Simulation summary

At the evGW0@r2SCAN level, dolomite CaMgC2O6 (space group R-3) shows a calculated smallest direct gap of 9.863 eV.
According to HSE, PdNiGe2 (space group P21/m) has a volume of 14.6 Å³/atom.
According to PBEsol+DMFT, HfCr4Ga3 (space group P4/mmm) has a calculated band gap of 0.00 eV.
According to rVV10, ScAl3P4S12Se4 (space group P1) has a calculated smallest direct gap of 1.728 eV.
At the MS-PBEl level, NbBaS$_3$ (space group Pm$\bar{3}$m) shows a density of states within about 0.2 eV of the Fermi level of 0.283 states/eV per atom.
At the r2SCAN+D3(BJ) level, Sr2TeCl2 (space group P-3m1) (on the lattice of Ca2TeCl2) shows a mean distance to the nearest neighbour of 2.899 Å and a mean distance from the Sr site to its 7 nearest neighbours of 3.015 Å.
At the HSE level, AlSbSSe$_3$ (space group P1) shows a formation energy of -0.47 eV/atom.
At the r²SCAN level, IrKS$_2$ (space group R$\bar{3}$m) shows a volume of 20.0 Å³/atom.
According to GGA-PBEsol, ScLiTe$_2$ (space group Pnnm) has a volume of 24.6 Å³/atom.
At the DFT-LDA level, CO2 (space group Pa-3) (+3% uniaxial strain along [110], other dimensions held) shows a hole mass (harmonic mean over directions) of 5.385 m_e.
At the r²SCAN level, Hf5Zn3 (space group P4/mmm) (-2% biaxial strain in the (001) plane) shows a density of states within about 0.2 eV of the Fermi level of 0.565 states/eV per atom and a mean in-plane stress, positive in tension of -2.075 GPa.
At the DFT-LDA level, Mg4Sn3GeAs8 (space group P1) (+2% uniaxial strain along [001], other dimensions held) shows an electron effective mass of 0.05 m_e.